First-principles data

1. reaction HF + Ga(OH)2(PH2)(H2O) → PH3 + GaF(OH)2(H2O) in aqueous solution, in pure water, 1 M undissociated molecules, continuum solvation only: DLPNO-CCSD(T)/CBS//B3LYP-D4 plus ωB97M-V/SMD solvation (remark: checked against only a few measurements; the continuum hydrates HF too weakly) reaction Gibbs energy ΔrG at 25 °C -55.8 kJ/mol
2. reaction NH2OH + Si(OH)3(OSiF3) → SiF3(ONH2) + Si(OH)4 in aqueous solution, in pure water, 1 M undissociated molecules, continuum solvation only: DLPNO-CCSD(T)/CBS//B3LYP-D4 plus ωB97M-V/SMD solvation (remark: checked against only a few measurements) reaction Gibbs energy ΔrG at 25 °C 18.3 kJ/mol
3. reaction HCl + GeH2(SiH3)2 → GeH2Cl(SiH3) + SiH4 in aqueous solution, in pure water, 1 M undissociated molecules, continuum solvation only: ωB97M-V/SMD//B3LYP-D4 (remark: checked against only a few measurements) reaction Gibbs energy ΔrG at 25 °C -57.5 kJ/mol, electronic reaction energy ΔE -54.6 kJ/mol
4. the aqueous reaction H2O2 + Al(OH)2(SbH2)(H2O) → H2O + Al(OH)2(OSbH2)(H2O), undissociated molecules at 1 mol/L in pure water, no explicit solvent: r2SCAN-D4/SMD//B3LYP-D4 (remark: checked against only a few measurements) reaction Gibbs energy ΔrG at 25 °C -425.5 kJ/mol
5. reaction HF + SiF2(GeH3)2 → SiF3(GeH3) + GeH4 in aqueous solution, in pure water, 1 M undissociated molecules, continuum solvation only: PBE0-D3(BJ)/SMD//B3LYP-D4 (remark: checked against only a few measurements; the continuum hydrates HF too weakly) reaction Gibbs energy ΔrG at 25 °C -122.6 kJ/mol
6. the aqueous reaction SiH2(CH3)(SiH2OH) + H2O → SiH3(CH3) + SiH2(OH)2, undissociated molecules at 1 mol/L in pure water, no explicit solvent: PBE0-D3(BJ)/SMD//B3LYP-D4 (remark: checked against only a few measurements) reaction Gibbs energy ΔrG at 25 °C -101.0 kJ/mol
7. reaction HF + SiH2(NH2)(NHSiH3) → SiH2F(NH2) + SiH3(NH2) in aqueous solution, in pure water, 1 M undissociated molecules, continuum solvation only: ωB97M-V/C-PCM//B3LYP-D4 (remark: checked against only a few measurements) reaction Gibbs energy ΔrG at 25 °C -80.1 kJ/mol
8. the aqueous reaction H2O2 + SiH2(OH)(SiH2PH2) → H2O + SiH2(OH)(OSiH2PH2), undissociated molecules at 1 mol/L in pure water, no explicit solvent: LC-ωPBE-D3(BJ)/SMD//B3LYP-D4 (remark: checked against only a few measurements) reaction Gibbs energy ΔrG at 25 °C -524.0 kJ/mol
9. reaction H2O + Ti(OH)3(OTiF3) → TiF3(OH) + Ti(OH)4 in aqueous solution, in pure water, 1 M undissociated molecules, continuum solvation only: ωB97M-V/SMD//B3LYP-D4 (remark: checked against only a few measurements) reaction Gibbs energy ΔrG at 25 °C 13.9 kJ/mol, electronic reaction energy ΔE 42.5 kJ/mol
10. HCl + Ti(OH)3(OTi(OH)3) → TiCl(OH)3 + Ti(OH)4 (in water), in pure water, 1 M undissociated molecules, continuum solvation only: DLPNO-CCSD(T)/CBS//B3LYP-D4 plus ωB97M-V/SMD solvation (remark: checked against only a few measurements) reaction Gibbs energy ΔrG at 25 °C -15.0 kJ/mol
11. reaction CH3C(O)OOH + SiH(GeH3)2(SiH3) → CH3COOH + SiH(GeH3)(SiH3)(OGeH3) in aqueous solution, in pure water, 1 M undissociated molecules, continuum solvation only: PBE0-D3(BJ)/SMD//B3LYP-D4 (remark: checked against only a few measurements) reaction Gibbs energy ΔrG at 25 °C -386.0 kJ/mol
12. reaction H2O + GeF(SiH3)3 → GeF(OH)(SiH3)2 + SiH4 in aqueous solution, in pure water, 1 M undissociated molecules, continuum solvation only: DLPNO-CCSD(T)/CBS//B3LYP-D4 plus ωB97M-V/SMD solvation (remark: checked against only a few measurements) reaction Gibbs energy ΔrG at 25 °C -18.8 kJ/mol